According to HSE06, Mg substituting for Zn (site 1 of 3) in Cd3HgZn3Te7 (R3m) (1 in 9) (remark: doubtful: it includes the strain energy of another functional's geometry) has a ΔE_sub of -0.92 eV.
According to r²SCAN, a Zn-on-Ag substitution (ZnAg) in AgCd2InSe4 (I-42m, no. 121) (1 in 4) has a ΔE_sub of -0.05 eV.
At the LAK level, a Zr-on-Ti substitution (ZrTi) (site 1 of 2) in C4HfSiTi2 (P3m1, no. 156) (1 in 8) (remark: doubtful: it includes the strain energy of another functional's geometry) shows a ΔE_sub of 0.12 eV.
According to HSE06, a Mn-on-Ir substitution (MnIr) in IrLa2Pd (Fm-3m, no. 225) (1 in 8) has a ΔE_sub of 1.64 eV.
According to MACE-MPA-0 (machine-learned potential), Ce substituting for Mo in Mo (Im-3m) (1 in 32) has a ΔE_sub of 1.39 eV.
At the r²SCAN level, a Fe-on-Ni substitution (FeNi) in GaLaNi2 (R-3m, no. 166) (1 in 16) shows a ΔE_sub of 1.51 eV.
According to HSE06, a Br-on-Cl substitution (BrCl) in ClCs2I5Nb (I4mm, no. 107) (1 in 4) has a ΔE_sub of 0.40 eV.
According to r²SCAN, a substitutional Ga atom (GaTi) in hexagonal close-packed Ti (1 in 36) has a ΔE_sub of -1.13 eV.
According to LDA, Hf substituting for V in Nb2V3Al (R-3m) (1 in 12) (remark: doubtful: it includes the strain energy of another functional's geometry) has a ΔE_sub of 0.79 eV.
According to r²SCAN, Al substituting for Ga in Ca2IrGaO6 (C2/m) (1 in 4) has a ΔE_sub of -3.21 eV.
At the r²SCAN level, a F-on-N substitution (FN) in NWZr (P4/nmm, no. 129) (1 in 8) shows a ΔE_sub of 0.62 eV.
According to PBEsol, a C-on-N substitution (CN) in Al4As2NP (Pmm2, no. 25) (1 in 4) has a ΔE_sub of 2.59 eV.
At the r²SCAN level, an Al-on-In substitution (AlIn) in delafossite CuInO2 (R-3m, no. 166) (1 in 7) shows a ΔE_sub of -3.29 eV.
According to r²SCAN, Hg substituting for Ga (site 2 of 3) in MnGa (R-3m) (1 in 13) has a ΔE_sub of 0.85 eV.
At the PBEsol level, an In-on-Hg substitution (InHg) in Hg2MgSSe2 (Cmc2_1, no. 36) (1 in 12) (remark: doubtful: it relaxed to a cell whose proportions differ from the given one's by over 8%) shows a ΔE_sub of -0.23 eV.
According to HSE06, a Na-on-Y substitution (NaY) in B6Y (Pm-3m, no. 221) (1 in 8) (remark: doubtful) has a ΔE_sub of 1.35 eV.
According to PET-OMat-S (machine-learned potential), a Ni-on-Al substitution (NiAl) (site 3 of 3) in Al6Fe (Cmcm, no. 63) (1 in 24) has a ΔE_sub of -0.07 eV.
At the PBEsol level, Ti substituting for Zr in Mg3ZrCu4 (R-3m) (1 in 4) shows a ΔE_sub of 0.28 eV.
At the PBEsol level, a Ti-on-Ta substitution (TiTa) in hexagonal B2Ta (1 in 8) shows a ΔE_sub of -1.54 eV.
According to r²SCAN, a Ga-on-Zn substitution (GaZn) in Pt3RhZn4 (P4/mmm, no. 123) (1 in 16) has a ΔE_sub of -0.25 eV.
At the MACE-MPA-0 (machine-learned potential) level, a Cd-on-Sn substitution (CdSn) in MoSn2 (I4/mcm, no. 140) (1 in 16) shows a ΔE_sub of 0.82 eV.
According to r²SCAN, an Ag-on-Hg substitution (AgHg) (site 2 of 4) in Cd3Hg4Te7 (Cm, no. 8) (1 in 8) has a ΔE_sub of 0.55 eV.
At the PBEsol level, a Ge-on-O substitution (GeO) (site 3 of 5) in B-type O3Y2 (1 in 27) shows a ΔE_sub of 9.77 eV.
At the PBEsol level, a Sn-on-In substitution (SnIn) in InLiO6Pb2 (R3, no. 146) (1 in 4) shows a ΔE_sub of -0.95 eV.